Computed values

Crystal & Symmetry & System & Functional & Remark & Result \\
\hline
tetragonal TaNi3 & - & -2.4% isotropic strain within the (100) plane & PET-OMat-S (machine-learned potential) & - & lowest zone-center optical phonon frequency (negative if imaginary) 169.4 cm-1 \\
TiAl & P-6m2, #187 & - & LDA & - & lowest zone-center optical phonon frequency (negative if imaginary) 182.3 cm-1 \\
TaNiAl2 & P4/mmm, #123 & - & PET-OMat-S (machine-learned potential) & - & lowest zone-center optical phonon frequency (negative if imaginary) 127.5 cm-1 \\
Pd4Au & Immm, #71 & +0.5% isotropic strain within the (010) plane & PET-OMAD-S (machine-learned potential) & - & lowest zone-center optical phonon frequency (negative if imaginary) 66.99 cm-1 \\
KCoS2 & R3m & - & PET-OMat-S (machine-learned potential) & - & lowest zone-center optical phonon frequency (negative if imaginary) 106.6 cm-1 \\
Mg2GeO4 & Fddd, #70 & - & rigid-ion Morse (force field) & - & lowest zone-center optical phonon frequency (negative if imaginary) -169.2 cm-1 \\
WPd2 & Immm & +2% biaxial strain in the (001) plane & PBEsol & - & lowest zone-center optical phonon frequency (negative if imaginary) 108.6 cm-1 \\
FeSi & Pm-3m, #221 & +3% isotropic strain within the (001) plane & HSE06 & - & lowest zone-center optical phonon frequency (negative if imaginary) 283.9 cm-1 \\
beta-Be3N2 & - & -1.2% isotropic strain within the (0001) plane & PET-OMAD-S (machine-learned potential) & - & lowest zone-center optical phonon frequency (negative if imaginary) 236.2 cm-1 \\
NbP & Cmcm, #63 & - & PBEsol & - & lowest zone-center optical phonon frequency (negative if imaginary) 121.9 cm-1 \\
LiGaS2 & I-42d, #122 & - & PET-OMat-S (machine-learned potential) & - & lowest zone-center optical phonon frequency (negative if imaginary) 119.2 cm-1 \\
CaCu4In & F-43m & -0.75% uniaxial strain along [001] & r2SCAN & - & lowest zone-center optical phonon frequency (negative if imaginary) 104.6 cm-1 \\
Au3Sn4 & C2/m, #12 & - & WC & - & lowest zone-center optical phonon frequency (negative if imaginary) 32.35 cm-1 \\
RuRh3 & Pmmm, #47 & - & PBEsol & - & lowest zone-center optical phonon frequency (negative if imaginary) 153.4 cm-1; λ_ep 0.426; mean free path of electrons at room temperature 6.546 nm \\
NiNbVO6 & P1, #1 & - & SevenNet-l3i5 (machine-learned potential) & doubtful & lowest zone-center optical phonon frequency (negative if imaginary) 84.24 cm-1 \\
La2InSn3Al4 & Amm2, #38 & - & MACE-MPA-0 (machine-learned potential) & - & lowest zone-center optical phonon frequency (negative if imaginary) -36.55 cm-1 \\
Pb5Se3Te2 & Immm, #71 & - & r2SCAN & - & lowest zone-center optical phonon frequency (negative if imaginary) -40.33 cm-1 \\
GaPbIO6 & P312, #149 & - & PBEsol & - & lowest zone-center optical phonon frequency (negative if imaginary) 80.33 cm-1; average high-frequency dielectric constant 4.695; long-wavelength index of refraction (isotropic average) 2.167 \\
Ti4Cr & I4/m, #87 & under biaxial strain of +3% in the (001) plane, other dimensions fixed & CHGNet 0.3.0 (machine-learned potential) & - & lowest zone-center optical phonon frequency (negative if imaginary) 81.75 cm-1 \\
SrPb5S6 & C2/m, #12 & - & HSE06 & - & lowest zone-center optical phonon frequency (negative if imaginary) 36.57 cm-1 \\
α-Li2O & - & - & MACE-MPA-0 (machine-learned potential) & - & lowest zone-center optical phonon frequency (negative if imaginary) 347.8 cm-1 \\
CdGa2Se2 & R-3m, #166 & - & PET-OMat-S (machine-learned potential) & - & lowest zone-center optical phonon frequency (negative if imaginary) 10.76 cm-1 \\
NbPt3 & Pm-3m, #221 & keeping the NbRh3 lattice & r2SCAN & - & lowest zone-center optical phonon frequency (negative if imaginary) 130.2 cm-1 \\
MnCrB2 & Amm2, #38 & - & PET-OMat-S (machine-learned potential) & - & lowest zone-center optical phonon frequency (negative if imaginary) 269.9 cm-1 \\